Crystal; System; Functional; Remark; Energy to detach one atom as an isolated adatom [eV]
a 3-atom Pd cluster on Si(111), with one CH3 on each top Si atom; lowest form found, unreacted with the surface; PBEsol; "the same calculation in r2SCAN+rVV10 missed its lab check; may include a change of the surface itself; an atom lies within the surface; includes the cost of raising sunken adatoms to the surface; a much lower form may have been missed; rests on an intact structure that is metastable against reacting with the surface"; -1.61